## monoclinic HfO2 in P21/c, La on Hf's site next to a vacancy of O, charge +2, spin 1/2, on the O site with 3 Hf at a mean 2.08 Å, about C1 symmetry, nucleus: Hf with 7 O at 2.06 to 2.18 Å, 4.34 Å from the atom with the most spin
DD-PBE0 on HSE06 geometries results
remark: the isotropic part lacks core polarization
isotropic ¹⁷⁷Hf hyperfine coupling a: 5.02 MHz
axial ¹⁷⁷Hf hyperfine coupling b (A∥ = a + 2b): 1.25 MHz